First-principles data

1. tetragonal Cs2TaOI4Br (space group #107): PBEsol volume 39.0 Å³/atom
2. Pb5SnTe6 (space group P-3m1): GFN1-xTB (tight binding) volume 29.3 Å³/atom